Computed values

With HSE06 hybrid DFT, we obtain for KSmTe2 (#166) (remark: 4f levels left out) a calculated energy gap of 1.86 eV. With DD-r²SCANH with spin-orbit coupling, we obtain for Mg3CdSe4 (#215) a calculated energy gap of 3.64 eV. With r²SCAN+rVV10, we obtain for Ga2AlAsTe2Se (#8) a calculated energy gap of 0.00 eV. Calculations on Nd4Pt3Ga16 (P4/mmm) with r2SCAN meta-GGA (remark: 4f levels left out) yield a calculated energy gap of 0.00 eV. Calculations on LiHC2O2 (#2) with HSE06 hybrid DFT yield a calculated energy gap of 4.52 eV. With HSE06 hybrid DFT, we obtain for α-SrTa2O6 a calculated energy gap of 4.91 eV. As measured, SrTa2O6 (Pnma) has a band gap of 4.4 eV (orthorhombic). With HSEsol, we obtain for Mg7Cd8ZnTe8Se8 (#1) a calculated energy gap of 1.66 eV. With HSE06 hybrid DFT, we obtain for BiAuW2O8 (#12) a calculated energy gap of 3.35 eV. With r²SCAN+rVV10, we obtain for Cu4SiP8 (#88) a calculated energy gap of 1.40 eV. With HSE06 hybrid DFT, we obtain for CaF2 (Fm-3m) a calculated energy gap of 9.53 eV. When CaF2 (Fm-3m) is measured, the band gap is 12.0 eV (fluorite). With r²SCAN+D4, we obtain for VSCl (#59) a calculated energy gap of 0.37 eV. With GW (G0W0 from r²SCAN), we obtain for Ca2ZnAsN (#11) (start: r²SCAN) a calculated energy gap of 1.81 eV. With HSE06 hybrid DFT, we obtain for MgCd2ZnTe4 (#82) a calculated energy gap of 2.04 eV. Calculations on SrSmAlO4 (#107) with r2SCAN meta-GGA (remark: 4f levels left out) yield a calculated energy gap of 3.92 eV. With r2SCAN meta-GGA, we obtain for Ga4SnSb2Se (#121) a calculated energy gap of 0.27 eV. With HSE06 hybrid DFT, we obtain for MgZn3Se4 (#121) a calculated energy gap of 2.69 eV.